Compound; Case; Functional; Remark; Harm. freq. [cm^-1]
(0001) surface of β-Si3N4 bearing 6.0 NH2 and 6.0 NH per square nanometer; "band of the bend of NH bonded to two Si (mixed with the antisymmetric Si-N stretch of NH bonded to two Si; the higher in wavenumber of 2 such; one mode per cell) at the reacting site before the step N-H* + N-HfCl3* → (N)2HfCl2* + HCl (earlier: HfCl4 binds at N-H and loses Cl as HCl), supercell cross-section 1.5 nm²"; PBEsol; such values missed their lab check in r2SCAN+rVV10; 1121